Simulation summary

cadmium(II) telluride in F$\bar{4}$3m, in tension along [110], other stresses relaxed by RPBE (remark: not checked against measurements) => engineering strain corresponding to the ideal tensile strength 27.5 %
Rh in Fm-3m, in tension along [111], other stresses relaxed by r²SCAN (remark: not checked against measurements; run without spin, though a magnetic state lies lower at the highest stress; in r2SCAN an instability sets in before the peak) => engineering strain corresponding to the ideal tensile strength 20 %